First-principles data

We ran HSE06 ΔSCF on r2SCAN geometries on a Zn atom (neighbours O at 1.84, 1.91 and 1.92 Å; nearest metal Zn at 2.98 Å; 2.73 Å from the defect) at interstitial H (charge +1; as a hydroxyl; nearest metals Zn at 2.4 Å, In at 2.5 Å, Zn at 2.5 Å, In at 2.6 Å and Zn at 2.7 Å) in a-InGaZnO (In:Ga:Zn = 1:1:4) (remark: not checked against measurements; a learned potential made the glass; includes a lasting rearrangement of the glass; without the cell's charged background, about 0.2 eV higher per unit of positive charge) and found that its Zn 2p chemical shift in binding energy, referenced to the average of all Zn sites in the defect-free film is 0.38 eV.
When B on Mg's site next to Na on Mg's site in MgO [Fm-3m] (charge +1, spin 1/2, about C1 symmetry, nucleus: Mg with 6 O at 2.05 to 2.15 Å, 2.15 Å from the atom with the most spin) is calculated with HSE06, the ²⁵Mg nuclear quadrupole coupling constant is 4.26 MHz, the quadrupole asymmetry parameter is 0.21, the N↑ − N↓ in the atom's Voronoi cell is -0.004 electrons, the l = 0 projected spin population in the atom's PAW sphere is -0.001 electrons and the net p-electron spin within the atom's projector augmented-wave sphere is -0.001 electrons.
We ran RPBE at r2SCAN's lattice on C on Si's site next to Mg on Si's site in 4H-SiC [P63mc] (4H polytype, charge -2, C1 symmetry, local vibrational mode: the 3rd highest of 4, mostly of atoms other than the defect's C, in a phonon gap) (remark: its lab check passed, but had no case like this) and found that its harmonic vibrational wavenumber is 659 cm⁻¹.
We ran ωB97M-V//r2SCAN+rVV10 on the reaction Ga(acac)2* + F* + Sn(acac)2(g) → Ga(acac)3* + SnF(acac)(g) at a top Ga atom (originally bonded to 6 F) on six-coordinated surface site of GaF<sub>3</sub>(01-12) (surface unit cell of 2.01 nm²) (remark: not checked against measurements; a state may be metastable) and found that its ΔE of ligand uptake is 0.98 eV.
We ran HSE06 on a Hf<sub>Al</sub>-Cl<sub>O</sub> pair in sapphire (Al<sub>2</sub>O<sub>3</sub>) (lowest-energy configuration for each charge state) (remark: the supercell may bias an open shell's anisotropy; not checked against measurements) and found that its formation energy shift per percent of tensile biaxial (001) strain, q = +1, at E<sub>F</sub> = E<sub>V</sub> is -524 meV/%, its strain derivative of the defect formation energy for uniaxial stress along [100] (tensile strain positive), charge state +1, E<sub>F</sub> at the VBM, minimum over defect orientations is -210 meV/% and its strain coefficient of the formation energy (tension positive) for uniaxial loading along [100] with free lateral relaxation, most positive over orientations, charge +1, Fermi level at E<sub>V</sub> is -162 meV/%.
When Al(C<sub>2</sub>H<sub>5</sub>)<sub>2</sub>Cl* on Al/Ir-terminated IrAl(110) is calculated with detailed balance with unit sticking on rev-vdW-DF2 (remark: this method missed its lab check on binding energies), the log10 k<sub>des</sub> (s⁻¹) at 300 °C is 0.7.
When a Zn atom (bonded to 4 O; 3.30 Å from the defect) at an O vacancy with one H 3.4 Å away (charge +1; as H on metal; the missing O was bonded to 2 Ga and 1 Zn; the metals nearest to the vacant site are Ga at 1.7 Å, Ga at 2.0 Å, Zn at 2.1 Å, Ga at 3.3 Å and Zn at 3.4 Å) in amorphous ternary oxide containing gallium and zinc in a mole ratio of 2 to 1 is calculated with r²SCAN (remark: not checked against measurements; a learned potential made the glass; without the cell's charged background, about 0.2 eV higher per unit of positive charge; with the core hole its sign may differ), the initial-state ΔBE(Zn 1s) vs. the Zn mean in the defect-free film is -0.41 eV and the Zn 1s binding energy shift in the initial-state approximation, relative to the same atom without the defect is -0.16 eV.
When a free-standing (101) slab of polar orthorhombic (Pca21) ZrO<sub>2</sub> with 8 cation layers (P ∥ c, 1 NH<sub>3</sub>(ads) per face, 37 Å² cell) is calculated with r2SCAN+rVV10 (remark: not checked against measurements; the bare film is only metastable; it may have no barrier to the lower form; sensitive to the arrangement of H; only metastable), the ionization energy shift with respect to the bare film (referenced to the bulk band edge, average of both faces) is -0.05 eV.
When a vacant O site near the interface of orthorhombic-phase HfO<sub>2</sub>(100) on amorphous Al<sub>2</sub>O<sub>3</sub> (site 5.9 Å deep in the orthorhombic HfO<sub>2</sub> layer from interface 1, bound to 3 Hf atoms) is calculated with HISS (remark: one site in one model; the defect moves or rebonds away from this site; the same calculation in HSE06 missed its lab check), the thermodynamic transition level (+2/0) with respect to the valence band maximum of orthorhombic HfO<sub>2</sub> is 5.39 eV.
We ran r²SCAN on the (110) surface of TiSi<sub>2</sub> [Cmcm] (C49, setting a < c < b, relaxed 17.1 Å slab in (1×1) periodicity, cleavage between layers separated by 0.70 Å, symmetric Ti termination, Si site 1.96 Å under the topmost atom) (remark: r2SCAN probably overstates the clean faces' magnetism) and found that its outward displacement from the ideal bulk position is 0.02 Å, its displacement parallel to the surface from the ideal bulk site is 0.03 Å, its Bader effective charge Q is -0.48 e and its closest Si–Si separation is 2.461 Å.
We ran r2SCAN+rVV10 on rev-vdW-DF2 geometries on an ordered monolayer of the carboxylic acid C8H8O2 (R-COOH → RCOO* + ½ H2, R = benzyl) on clean Ir(111) (coverage 3.93 molecules nm⁻², 2 per surface cell) (remark: not checked against measurements) and found that its work function of the unfunctionalized surface is 5.64 eV.
We ran DD-PBE0 on HSE06 geometries on the point defect La<sub>Hf</sub> in ferroelectric orthorhombic HfO<sub>2</sub> (charge +1, spin 1, about C1 symmetry, nucleus: O with 3 Hf at 2.13 to 2.24 Å and 1 O at 2.29 Å, with the most spin) (remark: a lower, rearranged state exists; the defect's images may have set the spin's place; the electron may be partly the host's own) and found that its isotropic hyperfine parameter a for ¹⁷O is -25.9 MHz, its ¹⁷O dipolar hyperfine coupling T (A∥ = a<sub>iso</sub> + 2T) is -44.9 MHz, its ¹⁷O quadrupole coupling constant is -8.70 MHz and its N↑ − N↓ in the atom's Voronoi cell is 0.565 electrons.
We ran r²SCAN on an In atom (bonded to 6 O; 3.97 Å from the defect) at interstitial H (charge -1; as H on metal; nearest metals Ga at 1.8 Å, In at 1.9 Å, Zn at 3.0 Å, In at 3.4 Å and In at 3.4 Å) in amorphous In-Ga-Zn oxide (In:Ga:Zn = 3:1:1) (remark: such values missed their lab check, which had only other elements; a learned potential made the glass; usually not the lowest form at this charge) and found that its ¹¹⁵In quadrupolar coupling constant C_Q is 118 MHz and its η (EFG) is 0.88.
When zinc interstitial at the 90° Shockley partial in Si [Fd-3m] (Burgers vector 1/6⟨112⟩, line along ⟨110⟩, glide plane (111), core structure: glide set, with the single-period reconstruction, one defect per 15.4 Å of line) is calculated with r²SCAN, the nearest-neighbor distance of Zn at the dislocation core, charge state 0 is 2.45 Å, the q_Löwdin(Zn) at the dislocation core, defect charge q = 0 is 1.15 e, the lowest-energy site to core center distance (q = 0) is 1.2 Å and the Voronoi excess volume, before segregation, of its most favourable core site at charge 0 is 1.8 %.
We ran r²SCAN on polar orthorhombic (Pca21) HfO2 with V on 12.5% of the cation sites and N on 6.25% of the anion sites (stress-free, one quasi-random Hf28V4O60N4 cell, single domain, axis 1 the long one and 3 along the polarization as counted from fluorite) (remark: not checked against measurements) and found that its C11 is 236 GPa, its C22 is 383 GPa, its C33 is 356 GPa, its C23 is 133 GPa, its C13 is 57 GPa and its C12 is 115 GPa.
When monoclinic (P21/c) HfO2 with Sr on 6.25% of the cation sites and Nb on 12.5% of the cation sites (stress-free, one quasi-random Hf26Nb4Sr2O64 cell) is calculated with r2SCAN+rVV10 (remark: not checked against measurements), the ⟨ε<sub>∞</sub>⟩ is 4.75.
We ran PBEsol on planar-constrained hexagonal h-GaN with 16.7% of the cations replaced by Mg and 16.7% by Hf (Ga<sub>32</sub>Mg<sub>8</sub>Hf<sub>8</sub>N<sub>48</sub> SQS supercell, one configuration, coherent with wurtzite (0001) at -2% biaxial strain) (remark: the same calculation in HSE06 missed its lab check) and found that its theoretical electronic band gap (counting any defect levels) is 1.52 eV.
We ran HSE06 ΔSCF on r2SCAN+rVV10 geometries on an O atom (in O3Ru; bonded to Ru) of reacted RuO4 (split into O2Ru (on Ge and Si), O (on Si) and O (on Ge and Si)) on Si<sub>0.5</sub>Ge<sub>0.5</sub>(100) surface with OH bound to the Si atom and H to the Ge atom of each dimer, on alternating sides of the row (surface concentration Γ = 0.82 nm⁻²) (remark: not checked against measurements; one random arrangement of the alloy; other products may be lower; less sure, as electrons probably drifted into a level that the hole pulls down) and found that its O 1s XPS chemical shift referenced to the O atom bonded to Ru in the free RuO<sub>4</sub> molecule is -4.66 eV.
When the V_O + 2H defect close to the β-Ga<sub>2</sub>O<sub>3</sub>(-201)/amorphous Al<sub>2</sub>O<sub>3</sub> interface (0.7 angstroms inside the Al<sub>2</sub>O<sub>3</sub> (amorphous) from interface 2) is calculated with HISS (remark: one site in one model; a metastable level in HSE06; the passivant doesn't stay bonded at the defect; its depth differs with its charge; the same calculation in HSE06 missed its lab check), the (+4/+3) trap energy level above the β-Ga<sub>2</sub>O<sub>3</sub> valence band (E<sub>T</sub> − E<sub>V</sub>) is 4.43 eV and the (+3/+2) trap energy level above the β-Ga<sub>2</sub>O<sub>3</sub> valence band (E<sub>T</sub> − E<sub>V</sub>) is 2.96 eV.
When Si on Ga's site next to a vacancy of P in zinc-blende GaP [F-43m] (charge +1, spin 1/2, about Cs symmetry, nucleus: Ga with 3 P at 2.38 to 2.44 Å, 3.65 Å from the atom with the most spin, mean of 2 alike) is calculated with HSE06 (remark: this charge is never the stable one), the N↑ − N↓ in the atom's Voronoi cell is 0.090 electrons, the l = 0 projected spin population in the atom's PAW sphere is 0.025 electrons, the net p-electron spin within the atom's projector augmented-wave sphere is 0.037 electrons and the d-projected spin magnetization within the atom's PAW sphere is 0.005 electrons.
When the gas-phase dissociative ionization e⁻ + NbCl5(NHMe2) → NbCl4(NHMe2)⁺ + Cl + 2 e⁻ is calculated with ωB97M-V//ωB97X-D3(BJ) (remark: not checked against measurements), the thermochemical threshold at 0 K is 10.13 eV.
When one Hf atom on free-standing monolayer 1H-WSe2 with a vacancy of one W and three of its Se neighbours (cut from the upper face) is calculated with HSE06+rVV10 on r2SCAN+rVV10 geometries (remark: the same calculation in r2SCAN+rVV10 missed its lab check), the E<sub>b</sub> at the lowest-energy site, relative to the free atom (positive = bound) is 8.61 eV and the relative energy of the deepest site (zero: adatom on pristine sheet) is -6.96 eV.
We ran LAK on r2SCAN geometries on a Zn atom (bonded to 4 O; 3.16 Å from the defect) at interstitial H (charge -1; as a hydroxyl; nearest metals Zn at 2.5 Å, Zn at 2.6 Å, Zn at 3.0 Å, Ga at 3.0 Å and Zn at 3.2 Å) in amorphous ternary oxide containing gallium and zinc in a mole ratio of 1 to 1 (remark: such values missed their lab check; a learned potential made the glass; metals trap two of the electrons) and found that its ⁶⁷Zn C_Q is 25.1 MHz.
When layered hexagonal (held flat) GaN with Ca on 8.33% of the cation sites and Sn on 8.33% of the cation sites (stress-free, one quasi-random Ga40Ca4Sn4N48 cell) is calculated with LDA (remark: not checked against measurements), the lattice constant a is 3.373 Å and the unit-cell edge c is 4.639 Å.